With rev-vdW-DF2, we obtain for AlF3 on Mo(111) a vibrational zero-point energy change accompanying adsorption of 0.01 eV, a sum of net atomic Bader charges over the adsorbate of -0.58 e, a Δφ on adsorption at 1.2 nm² per adsorbate of 0.39 eV and a maximum harmonic vibrational wavenumber of the adsorbate of 589 cm-1.
With rev-vdW-DF2, we obtain for AlH2F/RuAl(100) (Al-terminated) a vibrational zero-point energy change accompanying adsorption of 0.07 eV, a sum of net atomic Bader charges over the adsorbate of -0.43 e, a Δφ on adsorption at 1.07 nm² per adsorbate of 0.52 eV and a maximum harmonic vibrational wavenumber of the adsorbate of 1826 cm-1.
Calculations on SiI3OC(CH3)(CHC(CH3)(O)) adsorption on Si-terminated NiSi2(111) with rev-vdW-DF2 (remark: a lower, chelated state may have been missed) yield a vibrational zero-point energy change accompanying adsorption of 0 eV, a sum of net atomic Bader charges over the adsorbate of -1.35 e, a Δφ on adsorption at 1.54 nm² per adsorbate of -0.20 eV and a maximum harmonic vibrational wavenumber of the adsorbate of 3078 cm-1.
With rev-vdW-DF2, we obtain for C2H4/Al3Ti(110) (Al-terminated) a vibrational zero-point energy change accompanying adsorption of 0.01 eV, a sum of net atomic Bader charges over the adsorbate of -1.44 e, a Δφ on adsorption at 1.4 nm² per adsorbate of -0.02 eV and a maximum harmonic vibrational wavenumber of the adsorbate of 2961 cm-1.
With rev-vdW-DF2, we obtain for Al(C2H5)2(acac) adsorbed on Al/Ir-terminated IrAl(110) (acac: acetylacetonate) (remark: a bond is so stretched that an adsorbate may be little more than its pieces) a vibrational zero-point energy change accompanying adsorption of 0.03 eV, a sum of net atomic Bader charges over the adsorbate of -0.84 e, a Δφ on adsorption at 1.79 nm² per adsorbate of -0.64 eV and a maximum harmonic vibrational wavenumber of the adsorbate of 3028 cm-1.
With rev-vdW-DF2, we obtain for AlH2Cl on W(110) (remark: some starts fell apart, so it may be short-lived) a vibrational zero-point energy change accompanying adsorption of 0.05 eV, a sum of net atomic Bader charges over the adsorbate of -0.23 e, a Δφ on adsorption at 1.14 nm² per adsorbate of 0.39 eV and a maximum harmonic vibrational wavenumber of the adsorbate of 1570 cm-1.
With rev-vdW-DF2, we obtain for cyclo[CH2CH2CH2CHCH]* on Si-terminated TiSi(210) (b < c < a setting) a vibrational zero-point energy change accompanying adsorption of 0.01 eV, a sum of net atomic Bader charges over the adsorbate of -0.09 e, a Δφ on adsorption at 0.97 nm² per adsorbate of -0.64 eV and a maximum harmonic vibrational wavenumber of the adsorbate of 3099 cm-1.
Calculations on SiH2I2(ads) on the mixed Si–Ti termination of C54-TiSi2(131) (unit cell edges a < b < c) with rev-vdW-DF2 (remark: an adsorbate has partly split; some starts fell apart, so it may be short-lived) yield a vibrational zero-point energy change accompanying adsorption of -0.03 eV, a sum of net atomic Bader charges over the adsorbate of -0.89 e, a Δφ on adsorption at 1.11 nm² per adsorbate of 0.13 eV and a maximum harmonic vibrational wavenumber of the adsorbate of 2116 cm-1.